Simulation summary

Compound & Symmetry & System & Functional & Remark & Result \\
\hline
MoI* → Mo* + I* on O-precovered Mo(110) (8.0 O/nm²) & - & 1.12 nm² cell & r²SCAN+rVV10//rev-vdW-DF2 & this method puts whole depositions too far uphill; the layer rearranges into a higher form than its reference, and a lower one may exist & reaction energy at infinite separation of the adsorbed species 0.33 eV \\
SiClOC(CH$_{3}$)(CHC(CH$_{3}$)(O))* → acac* + SiCl* on the Si-terminated PtSi(011) surface (b < a < c) & - & acac: acetylacetonate & optB88-vdW//rev-vdW-DF2 & the same calculation in rev-vdW-DF2 missed its lab check; the barrier may be too low, as DFT didn't follow the whole path & transition-state energy relative to the adsorbed reactant 1.67 eV \\
wurtzite polymorph of AlN with P substituting for 8.33 of every 100 anions & - & stress-free, Al48P4N44 cell & r²SCAN+rVV10 & - & effective coordination number of Al 3.8; mean Al bond length 1.909 angstrom; effective coordination number of N 4.0; mean N bond length 1.903 angstrom; effective coordination number of P 4.2; mean P bond length 2.261 angstrom \\
3C-gallium(III) phosphide & - & As$_{\mathrm{Ga}}$, neutral & PBEsol & from a small supercell, whose images affect the defect strongly; the force constants are rough & As self-force constant (same in all directions) 8.8 eV/Å² \\
Ru(dmbd)(CO)3 adsorbed on Ru(10-15) & - & dmbd: 2,3-dimethylbutadiene & detailed balance with unit sticking on RPBE//rev-vdW-DF2 & the same calculation in rev-vdW-DF2 missed its lab check on binding energies & desorption rate constant at 200 °C, log10(k/s⁻¹) 6.2; desorption rate constant at 300 °C, log10(k/s⁻¹) 8.8; desorption rate constant at 400 °C, log10(k/s⁻¹) 10.5 \\
Cu$_{2}$O(100) model of the Cu native oxide, with 5.6 bridging OH sites per nm² & - & reaction C6H11O* + H2O → C6H12O + OH* at a full inhibitor layer of 3-hexyne (bound by hexyne + H* → C6H11*; 2.8 per nm²), 1.43 nm² cell, gas at 10 Pa & transition-state theory on r²SCAN+rVV10 & this method missed its lab check on layers' densities and losses; the adsorbed and transition states count from slightly different forms of the surface; the reference surface relaxed to a lower form & log10 of the net turnover frequency in s⁻¹ at 150 °C, neglecting competing reactions -3.3; log10 of the net turnover frequency in s⁻¹ at 250 °C, neglecting competing reactions -2.5; log10 of the net turnover frequency in s⁻¹ at 350 °C, neglecting competing reactions -2.0; log10 of the net turnover frequency in s⁻¹ at 450 °C, neglecting competing reactions -1.7 \\
SiGe (F-43m) at 6.25% Bi occupancy of the Ge site (1.5×10²¹ Bi atoms per cm³) & - & ordered alloy, periodic array of neutral dopants, at the undoped r2SCAN lattice, no spin-orbit coupling & LAK on r²SCAN geometries & not checked against measurements & Fermi velocity relative to that of the undoped band, corrected for supercell zone folding 1.01; unfolded spectral weight at the Fermi wave vector k$_{F}$ 78 %; contribution of bismuth orbitals to the band on the Fermi surface (FS) 11 %; percentage contribution of the replaced atom to the undoped band at the Fermi level 3.3 % \\
gas-phase reaction SiF3(OEt) → SiF2(OEt) + F & - & - & CCSD(T)//PBE0-D3(BJ) & - & reaction enthalpy for bond cleavage at 298 K 688.4 kJ/mol \\
amorphous SiO2 of low density & - & one CH4 molecule, at one cell's bottleneck, in a ring of 8 Si and 8 O atoms, centred 2.62 Å from the nearest atom of the undisturbed glass, closest contact H to O 2.31 Å, at the transition state & r²SCAN+rVV10 & the glass is a bond-switching model & 7th highest harmonic normal-mode frequency of the gas species with the glass network fixed 1320 1/cm; 8th highest harmonic normal-mode frequency of the gas species with the glass network fixed 1320 1/cm; 9th highest harmonic normal-mode frequency of the gas species with the glass network fixed 1310 1/cm; 10th highest harmonic normal-mode frequency of the gas species with the glass network fixed 300 1/cm; 11th highest harmonic normal-mode frequency of the gas species with the glass network fixed 250 1/cm; 12th highest harmonic normal-mode frequency of the gas species with the glass network fixed 230 1/cm \\
a single Ru adatom on one layer of pseudomorphic Ir on Rh(111) & - & - & PBEsol & the same calculation in r2SCAN+rVV10 missed its lab check on metal adatoms; functionals disagree on its spin; the added element's arrangement is assumed & energy change on adsorbing an isolated atom on the surface (negative if bound) -5.696 eV \\
reactant complex of the gas-phase reaction MoO2Br2 + cyclo[NHSiH2NHSiH2] → MoO2(cyclo[NSiH2NHSiH2])Br + HBr & - & singlet; second reactant: a molecular model of a silazane ring of two Si; surface modeled: silicon nitride & ωB97X-D3(BJ) & - & Σq_Hirshfeld (atoms of reactant 1) -0.20 e \\
wurtzite zinc(II) oxide & P6$_{3}$mc & Cu$_{\mathrm{Zn}}$–F$_{\mathrm{O}}$, charge +1, Cs symmetry & HSE06 at r²SCAN's lattice & - & mean F–Zn distance (defect F to 3 Zn neighbours) 2.103 angstrom \\
M-phase (P21/c) HfO$_{2}$ (100) film with 6 layers of metal ions and vacuum on both sides & - & with 2 × (O replaced by 2 F) on each face per 27 Å² cell & HSE06 on r²SCAN+rVV10 geometries & not checked against measurements & specific surface energy (mean of both faces, relative to the crystal and free HF and H2O at 0 K) -0.8 J/m^2; formation energy relative to bulk monoclinic P21/c and gas-phase HF and H$_{2}$O at 0 K -229.6 meV per cation; substitution energy per O replaced with 2 F, relative to the clean slab, with HF as reactant and H$_{2}$O as by-product (negative if exothermic) -2.235 eV; size of the vacuum-level shift from one face to the other 0.00 eV; shift in bulk-based ionization potential from the bare-slab value (averaged over both surfaces) -0.39 eV \\
GaAs & F-43m & Si on Ga's site at the As core of the 30° Shockley partial, Burgers vector 1/6⟨112⟩, line along ⟨110⟩, glide plane (111), core structure: glide set, with its core atoms paired along the line, one defect per 16.0 Å of line & r2SCAN & - & distance between silicon and its closest atom in the bulk, charge +1 2.4 angstrom; Löwdin charge of Si in the bulk, charge state +1 0.38 e \\
zinc- and silicon-codoped wurtzite AlN, with 16.7% and 16.7% of cation sites occupied, respectively & - & (0001) film at -2% biaxial strain, one quasi-random Al32Zn8Si8N48 cell & r²SCAN+rVV10 & not checked against measurements & stiffened longitudinal acoustic velocity along c 10.73 km/s \\
MgO in the rock-salt structure with Be occupying 1 of the 16 Mg sites in the cell & - & (001) film at -2% biaxial strain, space group Cm, pseudocubic axes a ≤ b, single domain at 0 K and fixed strain & LDA & the same calculation in r2SCAN+rVV10 missed its lab check; r2SCAN+rVV10 misses the rise in permittivity seen in real (Be,Mg)O films & orientationally averaged static dielectric constant 10.6; out-of-plane ε(0) 12.0; static dielectric tensor component ε$_{aa}$ 9.88; b-axis static dielectric constant 9.88; static dielectric constant along c 12.0 \\
clean Si(001)-(2×1) apart from the reaction site & - & reaction PCl2* → PCl* + Cl* (decomposition of an adsorbed fragment; the group's Cl moves to a surface Si atom that is two bonds from its site, and its P atom bonds to a surface Si atom that is two bonds from its site) at the two atoms of one dimer (Si-PCl2 and Si-Cl), 2.36 nm² cell & r²SCAN+rVV10 & this method missed its lab check on barriers; a bare dimer is flat rather than buckled in some state & activation barrier 0.24 eV; reverse activation barrier E$_{a}$(rev) 1.27 eV \\
TiN (100), bare & - & MoCl5 adsorbed on a full inhibitor layer of bis(dimethylamino)dimethylsilane (bound by SiMe2(NMe2)2 → SiC4H12N* + C2H6N*; 1.1 per nm²), less one molecule per cell,, 1.78 nm² cell, gas at 10 Pa & transition-state theory on optB88-vdW//r²SCAN+rVV10 & not checked against measurements; with estimated vibrations & log10 θ$_{mol}$,eq (fractional, non-reactive) at 400 °C 0.0 \\
gas-phase ion-pair formation e⁻ + GaHMe → GaMe⁺ + H⁻ + e⁻ & - & - & B2GP-PLYP-D3(BJ)//ωB97X-D3(BJ) & not checked against measurements & thermochemical threshold at 0 K 8.79 eV \\
bimolecular gas-phase addition step SiH$_{2}$Cl$_{2}$ + MoO$_{2}$Br$_{2}$ → MoO(SiH$_{2}$ClO)Br$_{2}$Cl & - & - & transition-state theory with Eckart tunneling on CCSD(T)//ωB97X-D3(BJ) & not checked against measurements; may be far slower at low pressure; its basis overbinds saddles with such heavy atoms, so the barrier is probably too low & log10(k$_{∞}$/cm³ molecule⁻¹ s⁻¹) at 100 °C -27.4; log10(k$_{∞}$/cm³ molecule⁻¹ s⁻¹) at 200 °C -24.8; log10(k$_{∞}$/cm³ molecule⁻¹ s⁻¹) at 300 °C -23.2; log10(k$_{∞}$/cm³ molecule⁻¹ s⁻¹) at 400 °C -22.0 \\
gaseous MoO2Cl2(AsH3) & - & name: (arsine)dichlorodioxomolybdenum & ωB97M-V//ωB97X-D3(BJ) & not checked against measurements & vertical IE 10.37 eV; ionization energy (adiabatic) 9.06 eV; EA (vertical) 1.71 eV; adiabatic electron affinity (anion is a weakly bound complex of fragments) 2.90 eV; vertical detachment energy of the anion (weakly bound fragments) 3.39 eV \\
neutral loss of OH on electron ionization of gaseous IrF$_{2}$(OH) (products: IrF$_{2}$⁺ + OH + 2 e⁻) & - & - & r²SCAN-D4//ωB97X-D3(BJ) & not checked against measurements & thermochemical threshold at 0 K 13.18 eV \\
monoclinic (P21/c) Hf0.5Zr0.5O2 with Gd on 12.5% of the cation sites and compensating vacancies on 3.12% of the O sites & - & clamped to the polar phase's (001) plane at +2% biaxial strain, in its own lowest orientation, one quasi-random Hf14Zr14Gd4O62 cell & PBEsol & not checked against measurements & shortest lattice parameter of the pseudocubic cell 5.174 angstrom; intermediate pseudocubic lattice constant 5.182 angstrom; longest pseudocubic axis 5.362 angstrom \\
V_O–NH complex near the a-SiO$_{2}$/a-InGaZnO$_{4}$ interface (model 2) & - & 2.3 Å into the amorphous InGaZnO4 from interface 1 & HSE06 & one site in one model; the passivant doesn't stay bonded at the defect; this method missed its lab check & a$_{iso}$ (14N, atom with the most spin, q = +1) 31.2 MHz \\